Compound & Space group & Method & Remark & Highest phonon wavenumber at q = 0 (without LO–TO splitting) [cm^-1] \\
\hline
Ti$_3$Mo$_3$C$_4$ & P3m1, trigonal & PET-OMat-S (machine-learned potential) & without LO-TO splitting & 656 \\